First-principles data

We ran r2SCAN+rVV10//rev-vdW-DF2 on the reaction Ru(C6H6)(tmm)* → Ru(CH2C(CH)CH2)(C6H6)* + H* on Ru(0001) precovered with 7.5 CO per nm² (1.59 nm² cell, tmm: trimethylenemethane) (remark: the same calculation in rev-vdW-DF2 missed its lab check on clean surfaces' barriers) and found that its energy barrier for the surface reaction from the adsorbed initial state is 0.43 eV and its ΔΔE_TS (covered − clean, each vs. gas phase) is -0.30 eV.

When the dissociation of adsorbed SiH$_{2}$I$_{2}$ into adsorbed SiH$_{2}$I and adsorbed I on the Si-terminated (111) surface of NiSi$_{2}$ precovered with 6.1 I per nm² (supercell area of 1.15 nm²) is calculated with optB88-vdW//rev-vdW-DF2 (remark: the same calculation in rev-vdW-DF2 missed its lab check on clean surfaces' barriers), the energy barrier for the surface reaction from the adsorbed initial state is 0.87 eV, the E$_{a}$ of the reverse step, with the products adsorbed apart as the reference is 0.72 eV and the apparent activation barrier, referenced to the gas-phase reactant is 0.20 eV.

We ran optB88-vdW//rev-vdW-DF2 on the reaction Al(acac)Cl* → Al(acac)* + Cl* on Al-terminated Ni2Al3(10-11) (acac: acetylacetonate) (remark: the same calculation in rev-vdW-DF2 missed its lab check; the saddle has no imaginary mode on a rigid slab) and found that its energy barrier for the surface reaction from the adsorbed initial state is 0.66 eV.

We ran rev-vdW-DF2 on the reaction SiH3Cl* → SiH2Cl* + H* on Si-terminated CoSi2(111) precovered with 9.9 Cl per nm² (1.12 nm² cell) (remark: this method missed its lab check on clean surfaces' barriers; the surface itself rearranges; the layer has a lower arrangement that the search missed; the layer rearranges into a higher form than its reference, and a lower one may exist; may include a further rebuilding of the surface; DFT didn't follow the whole path) and found that its energy barrier for the surface reaction from the adsorbed initial state is 1.60 eV.

We ran RPBE//rev-vdW-DF2 on the reaction Rh(acac)(cod)* → Rh(CH3C(O)CHC(CH2)O)(cod)* + H* on Rh(211) precovered with 1.1 acac per nm² (1.78 nm² cell, acac: acetylacetonate, cod: 1,5-cyclooctadiene) (remark: the reactant is unbound in this method, so this means little) and found that its energy barrier for the surface reaction from the adsorbed initial state is 0.52 eV.

When the dissociation of adsorbed HI into adsorbed H and I on Ir(111) with 7.8 preadsorbed CO per nm² (supercell area of 1.03 nm²) is calculated with rev-vdW-DF2 (remark: this method missed its lab check on clean surfaces' barriers; the layer rearranges into a higher form than its reference, and a lower one may exist; an adsorbed state may be short-lived; the saddle is mainly another motion than the bond's breaking), the energy barrier for the surface reaction from the adsorbed initial state is 0.05 eV.

We ran rev-vdW-DF2 on cleavage of hydrogen from surface-bound PH$_{2}$, with PH and H both staying adsorbed, on NiAl(100) terminated by aluminum (remark: this method missed its lab check) and found that its energy barrier for the surface reaction from the adsorbed initial state is 0.66 eV.

We ran optB88-vdW//rev-vdW-DF2 on the reaction ZrF3* → ZrF2* + F* on Al-terminated D023-ZrAl3(110) (remark: the same calculation in rev-vdW-DF2 missed its lab check) and found that its energy barrier for the surface reaction from the adsorbed initial state is 0.69 eV.

We ran r2SCAN+rVV10//rev-vdW-DF2 on the reaction SiBr3CH3* → SiBr3* + CH3* on Si-terminated HfSi(210) (axes b < c < a) (remark: the same calculation in rev-vdW-DF2 missed its lab check; the path may rise further; only an estimate, as no saddle converged; further bonds break past the saddle) and found that its energy barrier for the surface reaction from the adsorbed initial state is 0.12 eV and its apparent activation barrier, referenced to the gas-phase reactant is -0.80 eV.

When the reaction Ni(iPr-amd)2* → Ni(CH3CH(CH3)NC(CH2)NCH(CH3)CH3)(iPr-amd)* + H* on Ni/Si-terminated NiSi(111) precovered with 1.3 N(CH3)2 per nm² (1.54 nm² cell, iPr-amd: N,N'-diisopropylacetamidinate) is calculated with optB88-vdW//rev-vdW-DF2 (remark: the same calculation in rev-vdW-DF2 missed its lab check on clean surfaces' barriers; the layer rearranges into a higher form than its reference, and a lower one may exist), the energy barrier for the surface reaction from the adsorbed initial state is 1.17 eV.

We ran r2SCAN+rVV10//rev-vdW-DF2 on HCOOH* → HCOO* + H* on Mo(321) precovered with 10.8 F/nm² (supercell area of 1.11 nm²) (remark: the same calculation in rev-vdW-DF2 missed its lab check on clean surfaces' barriers) and found that its energy barrier for the surface reaction from the adsorbed initial state is 0.73 eV, its E$_{a}$ of the reverse step, with the products adsorbed apart as the reference is 1.41 eV and its ΔΔE_TS (covered − clean, each vs. gas phase) is 1.33 eV.

We ran rev-vdW-DF2 on dissociation of adsorbed Si$_{3}$H$_{8}$ into SiH$_{3}$SiHSiH$_{3}$* and H* on Ni-terminated δ-Ni$_{2}$Si(100) (lattice parameters b < a < c) bearing 5.7 Cl atoms per nm² (supercell area of 1.05 nm²) (remark: this method missed its lab check on clean surfaces' barriers; an adsorbed state may be short-lived; it may split as it lands) and found that its energy barrier for the surface reaction from the adsorbed initial state is 0.26 eV.